{"formula": "AlCdGaSe4", "sg": "I-4, No. 82", "xc": "GGA-PBEsol", "mean clamped-ion dielectric constant": 7.195, "direction-averaged n(0)": 2.682, "n_e − n_o": -0.018}
{"formula": "Li12Cl9IBr2", "sg": "C2/m", "xc": "DFT-LDA", "formation energy from the elements [eV per atom]": -2.05}